gas-phase dissociative ionization e⁻ + Mo(NtBu)2(NMe2)2 → Mo(NtBu)2(NMe2) + NMe2⁺ + 2 e⁻; ωB97M-V//ωB97X-D3(BJ) (remark: not checked against measurements; a ground state's spin is unsure; the ion is taken intact, though it has a lower isomer); 0 K thermochemical limit for the reaction: 11.92 eV
dissociative (e,2e) reaction of gas-phase WO₂Br leading to neutral WO₂ and the Br⁺ ion; B2GP-PLYP-D3(BJ)//ωB97X-D3(BJ) (remark: not checked against measurements); 0 K thermochemical limit for the reaction: 15.97 eV
the gas-phase dissociative electron attachment e⁻ + InBr2 → InBr + Br⁻; CCSD(T)//ωB97X-D3(BJ) (remark: not checked against measurements); 0 K thermochemical limit for the reaction: -1.91 eV
gas-phase dissociative ionization e⁻ + nOctSH → CH3CH2CH2CH2CH2CH2CH2CHSH⁺ + H + 2 e⁻, parent molecule: 1-octanethiol; r2SCAN-D4//ωB97X-D3(BJ) (remark: not checked against measurements); 0 K thermochemical limit for the reaction: 10.42 eV
gas-phase ion-pair formation e⁻ + Mn(MeCp)(CO)2 → Mn(CO)2⁺ + MeCp⁻ + e⁻; B2GP-PLYP-D3(BJ)//ωB97X-D3(BJ) (remark: not checked against measurements; a ground state's spin is unsure; spin-contaminated); 0 K thermochemical limit for the reaction: 8.65 eV
gas-phase dissociative electron attachment e⁻ + SiMe3(nBu) → SiMe3⁻ + nBu; ωB97M-V//ωB97X-D3(BJ) (remark: not checked against measurements); 0 K thermochemical limit for the reaction: 2.97 eV
gas-phase dissociative ionization e⁻ + AsCl2(OEt) → AsCl(OEt)⁺ + Cl + 2 e⁻; B2GP-PLYP-D3(BJ)//ωB97X-D3(BJ) (remark: not checked against measurements); 0 K thermochemical limit for the reaction: 10.91 eV
gas-phase dissociative electron attachment e⁻ + Al(tBu) → Al + tBu⁻; r2SCAN-D4//ωB97X-D3(BJ) (remark: not checked against measurements); 0 K thermochemical limit for the reaction: 2.37 eV
gas-phase dissociative electron attachment e⁻ + pyrrolidine → NC4H8⁻ + H; ωB97M-V//ωB97X-D3(BJ) (remark: not checked against measurements); 0 K thermochemical limit for the reaction: 3.33 eV
gas-phase dissociative ionization e⁻ + MoCpH(CO) → MoCpH⁺ + CO + 2 e⁻; B2GP-PLYP-D3(BJ)//ωB97X-D3(BJ) (remark: not checked against measurements); 0 K thermochemical limit for the reaction: 8.38 eV
electron-impact cracking of AsHBr gas to AsBr⁺ + H + 2e⁻; B2GP-PLYP-D3(BJ)//ωB97X-D3(BJ) (remark: not checked against measurements); 0 K thermochemical limit for the reaction: 11.36 eV
the gas-phase dissociative electron attachment e⁻ + MnI(CO)5 → Mn(CO)5⁻ + I; r2SCAN-D4//ωB97X-D3(BJ) (remark: not checked against measurements; the double hybrid and the other functionals disagree); 0 K thermochemical limit for the reaction: -0.59 eV
dissociative electron attachment to gas-phase IrOI₂ yielding IrOI⁻ + I; CCSD(T)//ωB97X-D3(BJ) (remark: not checked against measurements; some of this molecule's thresholds have a large triples correction; includes a large, rough spin-orbit shift; a ground state's spin is unsure; spin-contaminated); 0 K thermochemical limit for the reaction: -0.53 eV
the gas-phase dissociative ionization e⁻ + HfCl(OEt) → HfCl⁺ + OEt + 2 e⁻; B2GP-PLYP-D3(BJ)//ωB97X-D3(BJ) (remark: not checked against measurements; the spin-orbit correction may lower a closed shell slightly too much; a structure keeps a stray imaginary mode); 0 K thermochemical limit for the reaction: 12.49 eV
dissociative electron attachment to gas-phase SiFCl₂I yielding SiFClI⁻ + Cl; PBE0-D3(BJ)//ωB97X-D3(BJ) (remark: not checked against measurements); 0 K thermochemical limit for the reaction: 1.69 eV
gas-phase dissociative ionization e⁻ + NEtMe2 → (CH3)2NCHCH3⁺ + H + 2 e⁻, parent molecule: ethyldimethylamine; r2SCAN-D4//ωB97X-D3(BJ); 0 K thermochemical limit for the reaction: 8.87 eV
electron-impact cracking of SiFClI gas to SiClI⁺ + F + 2e⁻; CCSD(T)//ωB97X-D3(BJ) (remark: not checked against measurements); 0 K thermochemical limit for the reaction: 13.76 eV
the gas-phase dissociative electron attachment e⁻ + InH2(OSiMe3) → InH(OSiMe3)⁻ + H; r2SCAN-D4//ωB97X-D3(BJ) (remark: not checked against measurements); 0 K thermochemical limit for the reaction: 0.85 eV
gas-phase dissociative electron attachment e⁻ + W(CO)4(NCMe) → W(CO)3(NCMe)⁻ + CO, NCMe: acetonitrile; B2GP-PLYP-D3(BJ)//ωB97X-D3(BJ) (remark: not checked against measurements); 0 K thermochemical limit for the reaction: 0.35 eV
the gas-phase ion-pair formation e⁻ + IrH3 → IrH2⁺ + H⁻ + e⁻; ωB97M-V//ωB97X-D3(BJ) (remark: not checked against measurements); 0 K thermochemical limit for the reaction: 11.08 eV
gas-phase dissociative ionization e⁻ + InMe(tBu) → In(tBu)⁺ + CH3 + 2 e⁻; r2SCAN-D4//ωB97X-D3(BJ) (remark: not checked against measurements); 0 K thermochemical limit for the reaction: 7.40 eV
electron-impact ion-pair formation from gas-phase InH₂(OH₂) giving InH(OH₂)⁺ and H⁻; PBE0-D3(BJ)//ωB97X-D3(BJ) (remark: not checked against measurements); 0 K thermochemical limit for the reaction: 8.04 eV
gas-phase dissociative ionization e⁻ + InCl2(OMe) → InCl2⁺ + OCH3 + 2 e⁻; ωB97M-V//ωB97X-D3(BJ) (remark: not checked against measurements); 0 K thermochemical limit for the reaction: 10.93 eV
gas-phase dissociative electron attachment e⁻ + AlCl2(NMe2) → AlCl2 + NMe2⁻; r2SCAN-D4//ωB97X-D3(BJ) (remark: not checked against measurements); 0 K thermochemical limit for the reaction: 3.28 eV